DFT results

| Compound | System | Theory | Remark | Result |
|---|---|---|---|---|
| a-ZnSnO3 | reaction Sn-O + H2O → Sn-OH + H-O of one molecule with one Sn-O bond, at the bond site of the lowest-energy saddle point identified | PBE0-D3(BJ) on r²SCAN+rVV10 geometries | barely checked against measurements; a learned potential made the glass; probably about 0.2 eV too low, to judge by coupled cluster on molecules; the search is unsure in glasses with a metal; the molecule may have easier ways to react; the attacked bond doesn't fully break | activation energy Ea from the lowest-energy pre-reaction state at the bond 0.77 eV |
| a-Al2O3 with 7.2 F atoms/nm² | etch step HF(g) → F (on 1 Al) + H (on 1 O), with the surface's O-Al and O-Al parted (HF splitting its H-F bond, starting over Al and O), 1.11 nm² supercell | rev-vdW-DF2//r²SCAN+rVV10 | not checked against measurements; one patch of a glass that a learned potential made; the surface is metastable, as it has a lower form | intrinsic activation barrier (referenced to the adsorbed reactants) 0.42 eV; transition-state energy relative to the separated reactants -0.50 eV; reverse barrier 0.85 eV |
| Cl-passivated Ge(111) | reaction P(SiH3)3(g) + Cl* → P(SiH3)2* + SiH3Cl(g) (exchange with a surface group; the two bonds swap partners) at a surface Ge atom, surface cell area 1.25 nm² | r²SCAN+rVV10 | not checked against measurements; a higher saddle may lie on the way; the saddle covers only part of the step | transition-state energy relative to the adsorbed state 1.89 eV; transition-state energy relative to the separated reactants 1.58 eV; activation energy of the reverse reaction starting from the adsorbed products 1.79 eV; ΔE‡_overall, largest rise from any state to a subsequent one, desorption step included 1.89 eV |
| α-cristobalite SiO2(101) with 4.9 single Si-OH groups per nm² | reaction CoCp(CO)2 → Co(C5H5)(CO)* + CO (neutral ligand's displacement), surface cell area 1.63 nm² | ωB97M-V//r²SCAN+rVV10 | not checked against measurements | transition-state energy relative to the adsorbed state 1.71 eV; transition-state energy relative to the separated reactants 0.97 eV; activation energy of the reverse reaction starting from the adsorbed products 0.14 eV; ΔE‡_overall, largest rise from any state to a subsequent one, desorption step included 1.71 eV |
| amorphous Si3N4 with 4.3 F and 4.3 NH per nm² | etch step (*N)2(*NH)SiF + HCl(g) → (*N)(*NH)SiClF + *NH (HCl breaking the Si-N back bond (to *N)), at the Si that starts bonded to F at 1.59, N at 1.69, N at 1.80 and N at 1.84 Å, whose 1.80 Å bond breaks, 1.16 nm² cell | RPBE//r²SCAN+rVV10 | r2SCAN+rVV10 missed its lab check on barriers; its edge-sharing tetrahedra may be unusually reactive; one patch of a glass that a learned potential made; one site of one small amorphous model; the surface is metastable, as it has a lower form | intrinsic activation barrier (referenced to the adsorbed reactants) 1.30 eV; transition-state energy relative to the separated reactants 1.24 eV |
| uncovered GaAs (110) crystal face | etch step (*As)(*Br)GaBr2 → the surface without it + GaBr3(g) (GaBr3 leaving; once the site has reacted with 3 Br2), 1.35 nm² supercell | rev-vdW-DF2//r²SCAN+rVV10 | not checked against measurements; no saddle was found | reaction barrier 1.01 eV |
| otherwise clean Si(001)-2×1 | reaction GeH3* → GeH2* + H* (decomposition of an adsorbed fragment; the group's H moves to a surface Si atom that is three or more bonds from its site) at the two atoms of one dimer (Si-GeH3 and Ge-H), 2.36 nm² cell | rev-vdW-DF2//r²SCAN+rVV10 | r2SCAN+rVV10 missed its lab check on barriers; a bare dimer is flat rather than buckled in some state; a lower path may exist; a spin crossing wasn't calculated; a structure isn't fully relaxed; may be too high, as neighbouring dimers tilt alike at a saddle | activation energy Ea 0.82 eV; reverse barrier 0.30 eV |
| six-coordinate site of α-AlF3(01-12) | ligand transfer F* + NbCl5 → Cl* + NbFCl4, which hands Cl to a top Al atom (originally bonded to 6 F), surface unit cell of 1.92 nm² | r²SCAN+rVV10 | this method missed its lab check on barriers; a higher saddle may lie on the way; a lower path may exist | ΔE‡ relative to the adsorbed state 1.26 eV; transition-state energy relative to the separated reactants -0.55 eV; Ea,rev (from the adsorbed products) 1.03 eV |
| bare anatase TiO2(001) | etch step HF(g) → F (on 1 Ti) + H (on 1 O), with the surface's Ti-O parted (HF splitting its H-F bond, starting over Ti and O), 1.28 nm² cell | r²SCAN+rVV10 | not checked against measurements; no saddle was found; the surface is metastable, as it has a lower form | activation barrier from the start of the path 0.00 eV |
| clean GaN(0001)-(2×2) surface with Ga adatoms | reaction AsH3(g) → AsH2* + H* (dissociative adsorption; AsH2 goes to the Ga rest atom and H to the Ga adatom) at an adatom and the nearest rest atom (bare Ga and bare Ga), surface cell area 1.05 nm² | RPBE//r²SCAN+rVV10 | r2SCAN+rVV10 missed its lab check on barriers | transition-state energy relative to the adsorbed state 0.56 eV; transition-state energy relative to the separated reactants 0.32 eV; reverse barrier 1.26 eV |
| H-passivated AlN(000-1) | reaction GaH(g) + H* → GaH2* (insertion in a surface bond) at a surface N atom, H coverage of 3/4 monolayer, surface supercell of 1.00 nm² | RPBE//r²SCAN+rVV10 | not checked against measurements | transition-state energy relative to the adsorbed state 1.25 eV; transition-state energy relative to the separated reactants 0.44 eV; reverse barrier 1.36 eV |
| monoclinic ZrO2(-111), bare | reaction AlMe2(OiPr) → AlMe(OiPr)* + Me* (dissociative adsorption), 1.33 nm² surface cell | RPBE//r²SCAN+rVV10 | r2SCAN+rVV10 missed its lab check on barriers | transition-state energy above the adsorbed reactants 0.84 eV; transition-state energy relative to the separated reactants -0.50 eV; reverse barrier 0.30 eV |
| a-GeSe | reaction Ge-Se + HCl → Ge-Cl + H-Se of one molecule with one Ge-Se bond, at the bond site of the lowest-energy saddle point identified | rev-vdW-DF2 on r²SCAN+rVV10 geometries | barely checked against measurements; a learned potential made the glass; probably about 0.2 eV too low, to judge by coupled cluster on molecules; the molecule may have easier ways to react; the attacked bond doesn't fully break | activation energy Ea from the lowest-energy pre-reaction state at the bond 0.69 eV |
| amorphous HfOF2 | ligand transfer F* + SiCl2(CH3)2 → Cl* + SiFCl(CH3)2, which hands Cl to a top Hf atom (originally bonded to 6 F), surface unit cell of 1.39 nm² | RPBE//r²SCAN+rVV10 | r2SCAN+rVV10 missed its lab check on barriers; one site of one small amorphous model; the barrier may be largely the molecule's release from another site | ΔE‡ relative to the adsorbed state 0.90 eV; transition-state energy relative to the separated reactants 1.03 eV; Ea,rev (from the adsorbed products) 0.72 eV |
| clean Co(0001) | reaction NMe2* → MeN=CH2* + H* (ligand's decomposition on a metal; following HNMe2 → NMe2* + H), surface cell area 0.84 nm² | r²SCAN+rVV10 | - | activation energy Ea 0.68 eV; reverse barrier 0.66 eV |
| OH-covered a-HfO2 with 6.7 OH sites per nm² | reaction O-AlMeCl* + H2O → O-AlCl(OH)* + CH4 (co-reactant's ligand exchange; following O-H* + AlMe2Cl → O-AlMeCl* + CH4; the grafted Al is bonded to one O and one OH of the surface), 1.19 nm² surface cell | rev-vdW-DF2//r²SCAN+rVV10 | r2SCAN+rVV10 missed its lab check on barriers; one patch of a glass that a learned potential made; the barrier may be largely the molecule's release from another site | transition-state energy above the adsorbed reactants 0.95 eV; transition-state energy relative to the separated reactants 0.24 eV; Ea,rev (from adsorbed products) 2.19 eV |